When the recoil ejection of O from the surface of initially bare TiN(100), then modified (N replaced by 2 O: 5.6 per nm²) (O bonded to 2 Ti atoms of the slab and 0.02 Å lower than the highest atom, initial velocity along the outward normal, 0.71 nm² supercell, T = 0 K) is calculated with PBEsol on r2SCAN geometries (remark: not checked against measurements), the frozen-atom removal energy (to take neutral O far away with every atom frozen) is 8.67 eV.

When interstitial N in WSi2 in I4/mmm is calculated with PBEsol (remark: not checked against measurements), the formation energy relative to that of N's most stable site (extreme W-rich limit, where a native defect costs no energy) is 1.11 eV, the formation energy relative to that of N's most stable site (extreme Si-rich limit, where a native defect costs no energy) is 2.23 eV and the formation energy relative to that of N's most stable site (chemical potentials midway between their two extremes) is 0.00 eV.

We ran transition-state theory on HSE06-D3(BJ)//r2SCAN+rVV10 with a ωB97M-V cluster correction on the etch step (*Si)SiH3 + HF(g) + H2O(g) → *SiH + H2O(g) + SiH3F(g) (HF breaking the last Si-Si back bond, with H2O as the proton's relay) on Si(111), with one H on each top Si atom (1.15 nm² cell) (remark: r2SCAN+rVV10 missed its lab check on barriers) and found that its log10 of the rate constant of crossing the barrier in s⁻¹ (from the adsorbed state, 25 °C) is -13.6, its log10 of the rate constant of crossing the barrier in s⁻¹ (from the adsorbed state, 250 °C) is -3.9 and its log10 of the rate constant of crossing the barrier in s⁻¹ (from the adsorbed state, 600 °C) is 1.1.

When the reaction O-H* + Ru(cymene)(chd) → O-Ru(chd)(cymene·H)* (Ru(cymene)(chd) = (1,3-cyclohexadiene)(p-cymene)ruthenium) at a full inhibitor layer of (dimethylamino)trimethylsilane (bound by SiMe3(NMe2) + H* → SiC3H9* + C2H7N; 0.7 per nm²) on methylated amorphous SiO2 as a model for SiOCH, with 2.8 Si–CH3 nm⁻² and 1.4 OH nm⁻² (lateral cell area: 1.45 nm²) is calculated with optB88-vdW//r2SCAN+rVV10 (remark: not checked against measurements; one patch of a glass that a learned potential made; the slab may have a lower form), the reaction energy (from the separated reactants to the adsorbed products) is 0.11 eV.

When a surface Al atom (bonded to 3 N, and to Cl of the adsorbate; level with the adsorbate-free surface's top heavy atom; Al-N 1.78 to 1.90 Å, Al-adsorbate Cl 2.35 Å; one of 2 alike) beside intact adsorbed ZrCl4 on bare (10-10) face of AlN (adsorbed at a surface density of 1.08 × 10¹⁴ per cm²) is calculated with r2SCAN ΔSCF on r2SCAN+rVV10 geometries (remark: its lab check passed, but had no case like this; its calibration, in a metal, may not carry over), the core-level Al 2p3/2 binding energy (from the vacuum level of the adsorbate-free surface, calibrated to one measured line) is 78.07 eV.

When the initial uptake of Hf(NO3)4 after the inhibitor acetylacetone (enol) (100 Pa; a layer with a one-molecule gap in each cell wherever it stays) on bare W(110) versus amorphous SiO2 with 4.1 OH per nm² (precursor at 10 Pa) is calculated with transition-state theory on rev-vdW-DF2//r2SCAN+rVV10 (no better than guessing on published processes) (remark: this method missed its lab check on sticking probabilities; first steps on ideal surfaces, not a film's selectivity; one patch of a glass that a learned potential made; the slab has a lower form; this approach missed its lab check on selectivity; uptake on W(110) may be too high), the log10 of the uptake rate on W(110) over that on SiO2 (150 °C) is 4.7, the log10 of the uptake rate on W(110) over that on SiO2 (250 °C) is 5.0 and the log10 of the uptake rate on W(110) over that on SiO2 (350 °C) is 5.2.

We ran rev-vdW-DF2 on CN on the Hf/N-terminated (100) surface of HfN (remark: this method missed its lab check; the program warned about an electronic state) and found that its formation energy (against CH4(g), NH3(g) and H2(g)) is 1.37 eV.

When a metal with a share of the trapped electrons at an O vacancy (charge 0) in a-InGaZnO4 (low density, 5.53 g/cc) is calculated with r2SCAN ΔSCF (remark: not checked against measurements; a learned potential made the glass; some sites may ionize in a larger cell; some sites include a lasting rearrangement of the glass), the core-level In 3d binding-energy shift (relative to its element's mean in the defect-free film, highest of 25 sites where that is In) is 0.56 eV, the scatter (1σ) of the core-level In 3d binding-energy shift (over 25 sites where that is In) is 0.34 eV, the core-level In 3d binding-energy shift (relative to its element's mean in the defect-free film, mean over the 3 sites where it's bonded to 3 O) is 0.14 eV and the core-level In 3d binding-energy shift (relative to its element's mean in the defect-free film, mean over the 20 sites where it's bonded to 4 O) is -0.37 eV.

When cubic Sc3TlC in Pm-3m (r²SCAN geometry) is calculated with HSE06 (remark: its Fermi surface is small, so slight doping could change this greatly), the mean Fermi velocity is 2.91 ×10⁵ m/s.

We ran CCSD(T)//ωB97X-D3(BJ) on gaseous CrOBr3 (name: tribromooxochromium) (remark: not checked against measurements; a large triples correction) and found that its vertical ionization energy is 9.27 eV, its vertical electron affinity is 3.75 eV and its adiabatic electron affinity is 4.22 eV.

We ran PBEsol on B diffusion in bulk bcc W (remark: the same calculation in r2SCAN missed its lab check) and found that its activation energy including any defect formation is 1.60 eV.

When the reaction Cl* + H* → HCl(g) (recombinative desorption) at neighbouring atoms of two dimers in one row (Ge-Cl and Ge-H) on Ge monolayer on Si(001)-(2×1), bare except at the reaction site (2.36 nm² slab cell) is calculated with transition-state theory on r2SCAN+rVV10 (remark: this method missed its lab check on barriers; the products lie above the transition state), the log10 of the rate constant of crossing the barrier in s⁻¹ (400 °C) is 3.3, the log10 of the rate constant of crossing the barrier in s⁻¹ (600 °C) is 5.5, the log10 of the rate constant of crossing the barrier in s⁻¹ (800 °C) is 6.9 and the log10 of the rate constant of crossing the barrier in s⁻¹ (1000 °C) is 7.9.